{"formula": "LaCo2Sn2", "sg": "P4/nmm", "xc": "r2SCAN", "mean atoms-in-molecules (AIM) charge on La [e]": 1.52, "mean atoms-in-molecules (AIM) charge on Co [e]": -0.36, "mean atoms-in-molecules (AIM) charge on Sn [e]": -0.40}
{"formula": "NpLi2Se3", "sg": "Cmmm", "xc": "r2SCAN", "mean atoms-in-molecules (AIM) charge on Li [e]": 0.90, "mean atoms-in-molecules (AIM) charge on Np [e]": 1.93, "mean atoms-in-molecules (AIM) charge on Se [e]": -1.24}
{"formula": "Ru8La3B6", "sg": "Fmmm", "xc": "r2SCAN", "mean atoms-in-molecules (AIM) charge on La [e]": 1.48, "mean atoms-in-molecules (AIM) charge on Ru [e]": -0.31, "mean atoms-in-molecules (AIM) charge on B [e]": -0.33}
{"formula": "Bi2AlLiFr2", "sg": "Ibam", "xc": "r2SCAN+rVV10", "mean atoms-in-molecules (AIM) charge on Fr [e]": 0.66, "mean atoms-in-molecules (AIM) charge on Li [e]": 0.87, "mean atoms-in-molecules (AIM) charge on Al [e]": 1.33, "mean atoms-in-molecules (AIM) charge on Bi [e]": -1.76}
{"formula": "Eu3Ge5", "sg": "Cmcm", "xc": "r2SCAN", "mean atoms-in-molecules (AIM) charge on Eu [e]": 1.26, "mean atoms-in-molecules (AIM) charge on Ge [e]": -0.76}
{"formula": "V8Nb3Ta", "sg": "P3m1", "xc": "r2SCAN", "mean atoms-in-molecules (AIM) charge on Ta [e]": 0.14, "mean atoms-in-molecules (AIM) charge on Nb [e]": 0.41, "mean atoms-in-molecules (AIM) charge on V [e]": -0.17}
{"formula": "PdCuBiSe3", "sg": "P212121", "xc": "r2SCAN", "mean atoms-in-molecules (AIM) charge on Bi [e]": 1.02, "mean atoms-in-molecules (AIM) charge on Cu [e]": 0.44, "mean atoms-in-molecules (AIM) charge on Pd [e]": 0.11, "mean atoms-in-molecules (AIM) charge on Se [e]": -0.52}
{"formula": "GaCoV6", "sg": "Pm-3", "xc": "r2SCAN", "mean atoms-in-molecules (AIM) charge on V [e]": 0.46, "mean atoms-in-molecules (AIM) charge on Co [e]": -1.55, "mean atoms-in-molecules (AIM) charge on Ga [e]": -1.20}
{"formula": "CaZnC2O6", "sg": "R-3", "xc": "r2SCAN", "mean atoms-in-molecules (AIM) charge on Ca [e]": 1.67, "mean atoms-in-molecules (AIM) charge on Zn [e]": 1.46, "mean atoms-in-molecules (AIM) charge on C [e]": 2.37, "mean atoms-in-molecules (AIM) charge on O [e]": -1.31}
{"formula": "V2BiGdO8", "sg": "I-4m2", "xc": "r2SCAN", "mean atoms-in-molecules (AIM) charge on Gd [e]": 2.26, "mean atoms-in-molecules (AIM) charge on Bi [e]": 2.16, "mean atoms-in-molecules (AIM) charge on V [e]": 2.26, "mean atoms-in-molecules (AIM) charge on O [e]": -1.12}
{"formula": "Zn2Pt9Pd", "sg": "P4/mmm", "xc": "r2SCAN", "mean atoms-in-molecules (AIM) charge on Pd [e]": 0.19, "mean atoms-in-molecules (AIM) charge on Pt [e]": -0.20, "mean atoms-in-molecules (AIM) charge on Zn [e]": 0.82}
{"formula": "CuPt2Hf", "sg": "I4/mmm", "xc": "r2SCAN", "mean atoms-in-molecules (AIM) charge on Hf [e]": 1.91, "mean atoms-in-molecules (AIM) charge on Pt [e]": -0.98, "mean atoms-in-molecules (AIM) charge on Cu [e]": 0.05}